DFT results

When the (0001) KHgSb surface (space group P63/mmc, #194) is calculated with r2SCAN meta-GGA, the workfunction is 1.95 eV.